First-principles data

Crystal  Case  Functional  Remark  γ [J/m²]
(210) surface of brookite (Pbca) TiO2  a the long axis, H2O chemical potential -1.0 eV versus a free molecule at 0 K, lowest-energy termination among those found  r2SCAN+rVV10  this method missed its lab check  0.84